First-principles data

* Ru(cod)(CO)3/purge/N2O/purge sequence for thermal ALD of Ru on Ru(0001), doses: 10 Pa for 2 s then 100 Pa for 10 s, with 5 s purges, cod: 1,5-cyclooctadiene: a mean-field microkinetic model on r2SCAN+rVV10//rev-vdW-DF2 (worse than guessing on published processes) (remark: this model missed its lab check; the model has no sink for the precursor's carbon, so any that stays limits growth; no growth of Ru, with solid C favoured; that may be false, as this functional puts deposition too far uphill) net Ru growth per cycle (100 °C) 0.00 atoms/nm², net Ru growth per cycle (200 °C) 0.00 atoms/nm², net Ru growth per cycle (300 °C) 0.00 atoms/nm²
* the gas-phase dissociative electron attachment e⁻ + WF4Cl2 → WF4Cl⁻ + Cl: ωB97M-V//ωB97X-D3(BJ) (remark: not checked against measurements; far from the other functionals) thermochemical threshold energy at 0 K 0.07 eV
* β-Si3N4(0001) with Si-H and NH surface densities of 6.0 and 6.0 nm⁻², reaction aniline → NHPh* + H* (by N-H scission, opening one of the surface's Si-N bonds), surface cell area 1.50 nm², p = 10 Pa: transition-state theory on HSE06-D3(BJ)//r2SCAN+rVV10 (remark: r2SCAN+rVV10 missed its lab check on sticking probabilities; the product can fall back, so it assumes a further step that takes 1 s; with estimated vibrations) log10 of the net rate per site in s⁻¹, ignoring competing reactions (150 °C) -25.4, log10 of the net rate per site in s⁻¹, ignoring competing reactions (250 °C) -23.2, log10 of the net rate per site in s⁻¹, ignoring competing reactions (350 °C) -21.7, log10 of the net rate per site in s⁻¹, ignoring competing reactions (450 °C) -20.5
* isolated system of one neutral neon atom and one neutral ruthenium atom, for the lowest-energy unrestricted determinant found: scalar-relativistic r2SCAN net number of unpaired spins (1.2 Å apart) 2, net number of unpaired spins (1.3 Å apart) 2, net number of unpaired spins (1.4 Å apart) 2, net number of unpaired spins (1.5 Å apart) 2, net number of unpaired spins (1.6 Å apart) 2, net number of unpaired spins (1.8 Å apart) 4
* Zr-substituted wurtzite Zn0.67Mg0.33O (cation-site fraction 2.08%) with compensating cation vacancies (cation-site fraction 2.08%), 0 GPa, Zn30Mg16ZrO48 quasirandom supercell, single configuration, one polar domain: PBEsol (remark: the same calculation in r2SCAN+rVV10 missed its lab check) piezoelectric constant d33 27.5 pm/V, piezoelectric constant d31 -10.9 pm/V, piezoelectric constant d15 -10.0 pm/V, piezoelectric constant d33,f of a clamped film (along c) 12.36 pm/V
* surface dissociation step CH(ad) → C(ad) + H(ad) on NiAl(110), Al/Ni termination: RPBE//rev-vdW-DF2 (remark: not checked against measurements) reaction energy (each species adsorbed separately) 0.41 eV
* gas-phase ion-pair formation e⁻ + SH(OEt) → SH⁻ + OEt⁺ (rearranged) + e⁻: r2SCAN-D4//ωB97X-D3(BJ) (remark: not checked against measurements) thermochemical threshold energy at 0 K 6.53 eV
* gas-phase dissociative electron attachment e⁻ + MoCl5(NHMe2) → MoCl4(NHMe2)⁻ + Cl: ωB97M-V//ωB97X-D3(BJ) (remark: not checked against measurements; far from the other functionals) thermochemical threshold energy at 0 K -1.25 eV
* gas-phase dissociation IrCp(C2H4)(CO)⁺ → IrCp(C2H4) + CO⁺: ωB97M-V//ωB97X-D3(BJ) (remark: not checked against measurements) dissociation energy at 0 K 9.55 eV
* gas-phase reaction HfCl4 + SiH(OSiH3)3 → HfHCl3 + SiCl(OSiH3)3, second reactant: a molecular model of a hydride; surface modeled: silica: ωB97M-V//ωB97X-D3(BJ) (remark: not checked against measurements; the saddle lies below the separated products; another of the model's groups binds in the highest saddle, which may lie too low) activation enthalpy at 298 K (from separated reactants, singlet path) 52.9 kJ/mol
* polar orthorhombic (Pca21) HfO2 with Ca on 3.12% of the cation sites and compensating vacancies on 1.56% of the O sites, (111) film at +2% biaxial strain, one quasi-random Hf31CaO63 cell, uniform polarization reversal with oxygen crossing the cation planes, through Pbcm: r2SCAN+rVV10 (remark: not checked against measurements) switching barrier 170.2 meV per formula unit, energy of the reversed state relative to the start, with the dopants left in place -1.3 meV per formula unit, spontaneous polarization (half the charge switched along c) 70.1 μC/cm², spontaneous polarization (normal to the film) 39.8 μC/cm²
* Al(NMe2)3 adsorbed on Si(100)-(2×1), with one OH and one H on each dimer, and every OH on the same side of the row, coverage 0.85 per nm², reacted: AlC6H19N3 (with H from the surface, on O): r2SCAN+rVV10 (remark: not checked against measurements; counts from the monomer, though the vapour can be largely dimers; other products may be lower) reactive adsorption energy from the gas (negative if exothermic) -3.05 eV
* bare Mo(110), reaction [C2H5S]* + Mo(CO)6 → [C2H5S]Mo(CO)5* + CO at a full inhibitor layer of ethanethiol (bound by EtSH → C2H5S* + ½ H2; 5.9 per nm²), 1.54 nm² cell: rev-vdW-DF2//r2SCAN+rVV10 (remark: not checked against measurements; from a constrained structure, not a true saddle) transition-state energy (relative to the separated reactants) 3.92 eV, activation barrier (from the adsorbed state) 4.30 eV
* one Zr atom on free-standing monolayer 1H-MoS2 with Nb in place of one Mo: rev-vdW-DF2 on r2SCAN+rVV10 geometries (remark: the same calculation in r2SCAN+rVV10 missed its lab check; a lower state that displaces an atom of the sheet isn't counted) binding energy (at its deepest site, against the free atom, positive if bound) 4.60 eV, energy relative to an adatom on the pristine sheet (at its deepest site) -1.20 eV
* clean GaN(10-10), band of the torsion of OH bonded to Ga (one mode per cell) at the reacting site after the step H2O(g) → OH* + H* (at two bonded surface atoms (bare Ga and bare N)), supercell cross-section 1.3 nm²: r2SCAN+rVV10 (remark: the product may have lower forms) harmonic wavenumber 438 cm-1, harmonic wavenumber with D in place of H 318 cm-1
* gas-phase ion-pair process e⁻ + Pt(PF3)3 → Pt(PF3)2⁺ + PF3⁻ + e⁻: B2GP-PLYP-D3(BJ)//ωB97X-D3(BJ) (remark: not checked against measurements) thermochemical threshold energy at 0 K 10.50 eV
* the reaction SiH3Cl* → SiH3* + Cl* on W(110): optB88-vdW//rev-vdW-DF2 (remark: the same calculation in rev-vdW-DF2 missed its lab check; it probably has a faster way to split; only an estimate, as no saddle converged) activation barrier from the adsorbed reactant 0.21 eV, energy of the transition state relative to the gas-phase reactant -2.31 eV
* B-O bond-breaking reaction of water with the borosilicate glass model B(OH)2-OSi(OH)3 in aqueous solution (aided by H3PO4), with 3 extra explicit water molecules and 1 M etchant, via an associative route: PBE0-D3(BJ)/SMD//B3LYP-D4 (remark: this method missed its lab check; the change with temperature is unreliable) log10 of the Eyring rate per bond in s⁻¹ (80 °C, 1 mol/L of etchant) 3.6, log10 of the Eyring rate per bond in s⁻¹ (160 °C, 1 mol/L of etchant) 3.3
* BH2(CO) + H⁺ + 2e⁻ channel in the electron ionization of gas-phase BH3(CO): r2SCAN-D4//ωB97X-D3(BJ) (remark: not checked against measurements) thermochemical threshold energy at 0 K 16.77 eV
* aqueous [Co(NH3)5(OH)]²⁺, octahedral, singlet: B3LYP-D4/C-PCM with 12 explicit outer waters mean bond length from Co to ammonia 1.975 Å, mean bond length from Co to hydroxide 1.920 Å, number of hydrogen bonds donated to the outer waters 10, number of hydrogen bonds accepted from the outer waters 2
* clean TiN(100) slab, F atom (bonded to Ti of the surface) of reacted hexafluoroacetylacetone (enol) (split into C5H2F5O2 (on Ti) and F (on Ti)), surface coverage 0.86 nm⁻²: PBEsol ΔSCF on r2SCAN+rVV10 geometries (remark: its lab check passed, but had no case like this; other products may be lower) core-level F 1s binding energy (from the Fermi level, calibrated to one measured line) 683.88 eV
* interstitial O2 in amorphous InGaZnO_x (In:Ga:Zn = 4:2:3), at a site beside a void where it rests at charge -1 as a superoxide ion, with O bonded to Zn at 2.10 Å, Zn at 2.17 Å, and O bonded to Zn at 2.05 Å, Zn at 2.48 Å: HSE06 (remark: a learned potential made the glass; not checked against measurements, and a related check on crystals missed; one site in one model; includes a lasting rearrangement of the glass) transition level below conduction band (-1/-2) 0.25 eV
* Ti in place of one Si atom in the top plane of the Si-terminated TaSi2(10-12) surface: rev-vdW-DF2 (remark: this method missed its lab check on pure metals) substitution energy (Ti taken from solid Ti, Si returned to solid Si) 1.19 eV, segregation energy (from the like site 4.2 Å deep, negative if this site is favored) 0.27 eV
* Ga-Zn-O in the amorphous phase (Ga:Zn at. ratio 1:1), O atom (bonded to 1 Ga and 3 Zn; 3.55 Å from the defect) at an O vacancy holding two H (charge +2; as one H on metal and a hydroxyl; the missing O was bonded to 2 Ga and 1 Zn; nearest metals Ga at 1.7 Å, Ga at 2.1 Å, Zn at 2.2 Å, Zn at 3.3 Å and Zn at 3.5 Å): r2SCAN (remark: such values missed their lab check; a learned potential made the glass; the sign means little, as η is near 1) quadrupole coupling C_Q of ¹⁷O 3.18 MHz, field-gradient asymmetry η 0.90